Computed values

formula & space group & system & method & specific surface energy [J/m²] \\
\hline
WTiSi4 & F222, orthorhombic & (110) face, thickness t = 6.0 Å & DFT (LDA) & 2.76 \\
orthorhombic SnTi3 & - & (001) face, thickness t = 4.7 Å & DFT-PBEsol & 1.71 \\